Calculated properties

Formula	Space group	System	Method	m_e* [m0]	observed
SnZrSi2Se6	No. 149	-	r2SCAN+rVV10, without spin-orbit coupling, over all directions	2.48	-
thortveitite-type indium germanate	-	-	r2SCAN, without spin-orbit coupling, over all directions	0.28	-
SnIn2CaN4	No. 121	-	r2SCAN, without spin-orbit coupling	0.14	-
molybdenum diselenide	No. 186	carriers: electrons	HSE06 with spin-orbit coupling where it matters, over all directions	0.61	MoSe2 (P63/mmc): electron mass 0.8 m_e (monolayer)
LiMg2GeO3N	Pmn21	-	r²SCAN	0.38	-
GaZn2PN4	No. 121	-	HSE06 with spin-orbit coupling where it matters, over all directions	0.32	-
ScAsSe3	P63/m	carriers: electrons	HSE06 with spin-orbit coupling where it matters, over all directions	0.52	-
Ta2HfTeO10	No. 119	-	r2SCAN, without spin-orbit coupling, over all directions	0.73	-
bismuth trioxide	No. 220	-	HSE06 with spin-orbit coupling where it matters, over all directions	4.33	-
AlGaO3	No. 33	-	r2SCAN, without spin-orbit coupling, over all directions	0.36	-
ordered Sb2Te0.5S2.5	No. 31	carriers: electrons	HSE06 with spin-orbit coupling where it matters, over all directions	0.59	-
Cd2AsBr	I-42d	-	r2SCAN+rVV10	0.12	-
Sn2HfS4	No. 55	carriers: electrons	HSE06 with spin-orbit coupling where it matters, over all directions	0.69	-
SnZnO2	No. 58	carriers: electrons	HSE06 with spin-orbit coupling where it matters, over all directions	0.37	-